First-principles data

r2SCAN+rVV10 predicts that silicon tetrafluoride [I-43m] has a mean atoms-in-molecules (AIM) charge on Si of 3.40 e and a mean atoms-in-molecules (AIM) charge on F of -0.85 e.